Computed values

## La2Y2O7 (space group C2/m, No. 12)
DFT-r2SCAN results
modulus of rigidity: 50 GPa
elastic modulus: 134 GPa